Calculations on Al in Fm-3m (in shear on (001) along [100], other stresses relaxed) with r2SCAN yield an initial shear modulus of 48 GPa.